Calculated properties

crystal & symmetry & theory & remark & electron effective mass [electron masses] \\
\hline
KLiNaSe$_{4}$V & I$\bar{4}$ & WC & - & 1.09 \\
AlBGa$_{2}$N$_{3}$P & Pm & GGA-PBEsol & - & 0.24 \\
BiSe$_{3}$Sr & C2/m & GGA-PBEsol & - & 0.21 \\
LuTaN2O & Pmc21 & GGA-PBEsol & - & 0.62 \\
AgSe$_{3}$SrY & Cmcm & r²SCAN & - & 0.70 \\
In$_2$GaAlN$_4$ & I$\bar{4}$ & AM05 & - & 0.13 \\
BaY2O4 & Cmcm & r²SCAN & - & 0.61 \\
MgS$_{2}$Sr & P4/mmm & rMGGAC & doubtful & 0.35 \\